{"compound": "Be2Si2P3As", "space_group": "C2", "method": "SCAN+rVV10", "directional harmonic mean hole mass ⟨1/mh*⟩⁻¹ [m_e]": 0.285}
{"compound": "shcherbinaite (V2O5)", "system": "[001]–[010] shear strain: +1.5%", "method": "rSCAN", "directional harmonic mean hole mass ⟨1/mh*⟩⁻¹ [m_e]": 2.512}
{"compound": "lanthanum cesium selenide LaCsSe2", "space_group": "R-3m, #166", "method": "r2SCAN", "directional harmonic mean hole mass ⟨1/mh*⟩⁻¹ [m_e]": 0.694, "Voigt–Reuss–Hill shear modulus [GPa]": 18.92, "VRH-averaged elastic modulus E [GPa]": 47.79, "c11 [GPa]": 62.13, "c12 [GPa]": 19.25}
{"compound": "orpiment (As2S3)", "system": "-3.6% [001] uniaxial strain, lateral dimensions fixed", "method": "rev-vdW-DF2", "directional harmonic mean hole mass ⟨1/mh*⟩⁻¹ [m_e]": 0.723, "energy difference ΔE with respect to the unstrained lattice [meV per atom]": 10.09, "applied uniaxial stress (σ > 0 for tension) [GPa]": -4.031}